First-principles data

With r²SCAN, we obtain for Ba2RuO6 in Cm a mean atomic volume of 14.7 Å³ per atom.